{"compound": "α-cristobalite SiO2(101) surface with a single-silanol density of 4.9 nm⁻²", "system": "reaction Mo(CO)6 → Mo(CO)5* + CO (neutral ligand's displacement), 1.63 nm² cell", "method": "ωB97M-V//r2SCAN+rVV10", "remark": "not checked against measurements", "surface reaction barrier from the adsorbed reactant, E_act [eV]": 1.32, "E_TS − E(separated reactants) [eV]": 0.75, "activation energy of the reverse reaction starting from the adsorbed products [eV]": 0.64, "energetic span of the reaction path, desorption included (largest rise from any state to a later one) [eV]": 1.32}
{"compound": "otherwise H-covered Ge(001)-2×1", "system": "reaction SiH3* → SiH* + H2(g) (elimination from an adsorbed fragment; the group's H leaves with one of its own H atoms) at the two atoms of one dimer (Ge-SiH3 and Ge-H), 2.56 nm² cell", "method": "HSE06-D3(BJ)//r2SCAN+rVV10", "remark": "not checked against measurements", "activation energy E_a [eV]": 2.18, "activation energy of the reverse reaction starting from the adsorbed products [eV]": 0.23}